DFT results

r2SCAN meta-GGA run on Y2Mo3O12 (space group Pba2) finished: calculated Eg^dir = 3.99 eV